Formula, System, Functional, Remark, Result
low quartz (SiO2), "substitutional B on the Si site paired with substitutional Hf on the Si site, energetically preferred configuration in each charge state", DFT-HSE06, not checked against measurements, "shift of the defect formation energy on -1.5% hydrostatic volume change, q = -1, Fermi level pinned at the valence band maximum 28 meV; shift of the defect formation energy on +1.5% hydrostatic volume change, q = -1, Fermi level pinned at the valence band maximum -30 meV; change in defect formation energy at -2% biaxial strain in the (001) plane for charge state -1, with the Fermi level at the VBM 93 meV; change in defect formation energy at +2% biaxial strain in the (001) plane for charge state -1, with the Fermi level at the VBM -101 meV; E_form(ε = -1%) − E_form(ε = 0), uniaxial σ ∥ [100], q = -1, EF = EV, lowest-energy orientation -35 meV; E_form(ε = +1%) − E_form(ε = 0), uniaxial σ ∥ [100], q = -1, EF = EV, lowest-energy orientation -77 meV"
reaction Al(C2H5)3* → Al(C2H5)2* + C2H5* on Al-terminated RuAl(100) precovered with 2.5 Me-amd per nm², "1.61 nm² cell, Me-amd: N,N'-dimethylacetamidinate", rev-vdW-DF2, "the layer rearranges into a higher form than its reference, and a lower one may exist", "stretched Al-C bond length in the TS geometry (bond breaking) 3.76 Å; absolute value of the transition-state imaginary frequency, frozen slab 54 1/cm; q_ads(TS), net Bader charge -0.50 e; zero-point energy correction to the forward activation energy -0.03 eV"